Simulation summary

Within rev-vdW-DF2, Br2 adsorbed on Si-terminated tetragonal MoSi2(112) (remark: this method missed its lab check) is found to have an adsorption energy E_ads (negative = bound) of -1.44 eV and a formation energy w.r.t. HBr(g) + H₂(g) of -0.55 eV.
The reaction [C2H3O2]* + Ru(dmpd)2 → dmpd* + [C2H3O2]Ru(dmpd) (Ru(dmpd)2 = bis(2,4-dimethylpentadienyl)ruthenium) at a full inhibitor layer of acetic acid (bound by AcOH + OH* → C2H3O2* + H2O; 3.4 per nm²) on amorphous SiO₂ with 4.1×10¹⁴ OH/cm² (in-plane cell area 1.45 nm²) was studied in ωB97M-V//r2SCAN+rVV10 (remark: not checked against measurements; one patch of a glass that a learned potential made; the by-product is still bonded; the slab has a lower form), where its ΔE_rxn from separated reactants to the byproduct-bound intermediate equals 0.05 eV.